r2SCAN meta-GGA run on Pt2HfO6 (space group P-31m) finished: mass per unit volume = 10.78 g cm⁻³, decomposition energy (negative if stable) = 69 meV per atom, E_coh = 5.48 eV atom⁻¹